r2SCAN+rVV10 predicts that the reaction CoCp2 → C10H9Co* + H* (by C-H scission; CoCp2 = bis(cyclopentadienyl)cobalt) at a full inhibitor layer of acetic acid (bound by AcOH → C2H3O2* + ½ H2; 7.6 per nm²), less one molecule per cell, on clean ruthenium (0001) surface (1.57 nm² cell) has a reacting C-H distance at the transition state of 1.68 Å, a reacting H-Ru distance at the transition state of 1.92 Å and a reacting C-Ru distance at the transition state of 3.51 Å.
r2SCAN+rVV10 gives the reaction Hf(NMe2)4 → C8H23HfN4* + H* (by C-H scission; Hf(NMe2)4 = tetrakis(dimethylamido)hafnium) at a full inhibitor layer of pentanenitrile (bound by BuCN → C5H8N* + ½ H2; 2.7 per nm²), less one molecule per cell, on clean tungsten (110) surface (1.48 nm² cell) (remark: an unconfirmed saddle) a reacting C-H distance at the transition state of 1.59 Å, a reacting H-W distance at the transition state of 1.85 Å and a reacting C-W distance at the transition state of 2.38 Å.
r2SCAN+rVV10 gives the reaction Ru(EtCp)2 → C14H17Ru* + H* (by C-H scission; Ru(EtCp)2 = bis(ethylcyclopentadienyl)ruthenium) at a full inhibitor layer of 1-hexene (bound by BuCHCH2 → C6H11* + ½ H2; 2.7 per nm²) on clean copper (111) surface (1.48 nm² cell) (remark: an unconfirmed saddle) a reacting C-H distance at the transition state of 1.72 Å, a reacting H-Cu distance at the transition state of 1.60 Å and a reacting C-Cu distance at the transition state of 2.20 Å.